r2SCAN meta-GGA predicts that WNbO4 (space group I41md) (on the lattice of WVO4) has a density of states N(E) averaged over approximately EF ± 0.4 eV of 0.284 states/eV per atom. DFT (PBEsol) gives SnC9Si2 (space group P-4m2) (+2.4% uniaxial strain along [110]) a density of states N(E) averaged over approximately EF ± 0.4 eV of 0.071 states/eV per atom, an energy relative to the unstrained structure of 5.325 meV/atom and a σ (uniaxial, tension positive) of 8.731 GPa. r²SCAN+rVV10 predicts that HfNbS4 (space group P-3m1) (uniaxial strain ∥ [1-100]: +0.8%) has a density of states N(E) averaged over approximately EF ± 0.4 eV of 0.345 states/eV per atom, an energy relative to the unstrained structure of 0.593 meV/atom and a σ (uniaxial, tension positive) of 1.150 GPa. OFR2 predicts that Ge2Rh2U (space group I4/mmm) has a density of states N(E) averaged over approximately EF ± 0.4 eV of 0.876 states/eV per atom and a maximum local spin moment of 2.273 μB. HSE06 hybrid DFT gives HfFe2Pd9 (space group P4/mmm) (+1% biaxial strain in the (110) plane) a density of states N(E) averaged over approximately EF ± 0.4 eV of 0.319 states/eV per atom, an electron spin polarization in an energy window around EF of -16.20 % and a maximum local spin moment of 3.893 μB. DFT (PBEsol) predicts that Al6CoPtRu4 (space group P4/mmm) (-1% equibiaxial strain in (001)) has a density of states N(E) averaged over approximately EF ± 0.4 eV of 0.587 states/eV per atom, an energy relative to the unstrained structure of 2.906 meV/atom and a mean in-plane stress (negative in compression) of -3.609 GPa. DFT (PBEsol) gives In2Ni5 (space group Cccm) (-3% equibiaxial strain in (001)) a density of states N(E) averaged over approximately EF ± 0.4 eV of 0.916 states/eV per atom, an energy relative to the unstrained structure of 19.68 meV/atom and a mean in-plane stress (negative in compression) of -8.012 GPa. DFT (PBEsol) predicts that HgPb2Te6Zn3 (space group C2/m) has a density of states N(E) averaged over approximately EF ± 0.4 eV of 0.315 states/eV per atom. DFT (PBEsol) gives Al2C2NbZr3 (space group P-3m1) a density of states N(E) averaged over approximately EF ± 0.4 eV of 0.425 states/eV per atom. r2SCAN meta-GGA gives Sb2Se6Sn3 (space group P-31m) (+1.5% [11-20]/[0001] shear strain) a density of states N(E) averaged over approximately EF ± 0.4 eV of 0.138 states/eV per atom, an energy relative to the unstrained structure of 0.516 meV/atom and a stress in shear of 0.384 GPa. SCAN gives SSe7Ti2W2 (space group P3m1) a density of states N(E) averaged over approximately EF ± 0.4 eV of 0.259 states/eV per atom. mBEEF gives Pb3Ti5 (space group P63/mcm) (uniaxial strain ∥ [0001]: +1.2%) a density of states N(E) averaged over approximately EF ± 0.4 eV of 0.960 states/eV per atom. DFT (PBEsol) predicts that Cu2Rh7Sr3 (space group R-3m) has a density of states N(E) averaged over approximately EF ± 0.4 eV of 1.185 states/eV per atom, a GH of 49.50 GPa, a Hill-averaged Young's modulus of 132.3 GPa, an elastic stiffness coefficient c11 of 198.9 GPa, an elastic stiffness coefficient c12 of 111.9 GPa and an elastic stiffness coefficient c13 of 92.19 GPa. HSE06 hybrid DFT gives Fe3Ir2Ni6Pd (space group Pmm2) (+2.4% equibiaxial strain in (001)) a density of states N(E) averaged over approximately EF ± 0.4 eV of 0.297 states/eV per atom, an electron spin polarization in an energy window around EF of -0.95 % and a maximum local spin moment of 3.582 μB. DFT (PBEsol) gives CGe6Si5 (space group Pm) a density of states N(E) averaged over approximately EF ± 0.4 eV of 0.085 states/eV per atom. r2SCAN meta-GGA gives P2Pt8Sb (space group C2/m) a density of states N(E) averaged over approximately EF ± 0.4 eV of 0.391 states/eV per atom. N12 predicts that MoNb12W3 (space group I4/mmm) (+1% equibiaxial strain in (001)) has a density of states N(E) averaged over approximately EF ± 0.4 eV of 1.156 states/eV per atom. DFT (PBEsol) gives MnPt9Ta2 (space group P4/mmm) (lattice parameters set to Zr2MnPt9 values) a density of states N(E) averaged over approximately EF ± 0.4 eV of 0.418 states/eV per atom, an electron spin polarization in an energy window around EF of -1.72 %, a GH of 110.4 GPa, a Hill-averaged Young's modulus of 287.2 GPa, an elastic stiffness coefficient c11 of 361.6 GPa and an elastic stiffness coefficient c12 of 183.9 GPa. r2SCAN meta-GGA gives Au8TaZr3 (space group Immm) (lattice parameters set to TaNb3Au8 values) a density of states N(E) averaged over approximately EF ± 0.4 eV of 0.397 states/eV per atom. rev-vdW-DF2 predicts that TiReSe4 (space group P-3m1) (on the lattice of TiReS4) (remark: doubtful: the average over energy may be far from the value at the Fermi level itself, and can even change the other way) has a density of states N(E) averaged over approximately EF ± 0.4 eV of 0.709 states/eV per atom. HSE12s predicts that InMg8Pd2Pt4Zn (space group P2/m) has a density of states N(E) averaged over approximately EF ± 0.4 eV of 0.272 states/eV per atom. DFT-LDA predicts that CoNi5Si6 (space group Pmm2) has a density of states N(E) averaged over approximately EF ± 0.4 eV of 0.277 states/eV per atom. LDA (VWN) gives FePt3 (space group P4/mmm) a density of states N(E) averaged over approximately EF ± 0.4 eV of 0.994 states/eV per atom and a maximum local spin moment of 3.181 μB. Measurements on FePt3 (phase not stated) find an ordered moment of 3.3 μB (for Fe). HSE06 hybrid DFT predicts that FePt2Zn (space group Pmmm) (parallel magnetic moments) has a density of states N(E) averaged over approximately EF ± 0.4 eV of 0.281 states/eV per atom, an electron spin polarization in an energy window around EF of -32.23 % and a maximum local spin moment of 3.569 μB.